When the (010) surface of Zr4CN3 [C2/m] (6.5 Å film) is calculated with DFT-r2SCAN, the density of states within about 0.2 eV of the Fermi level is 0.453 states/eV per atom.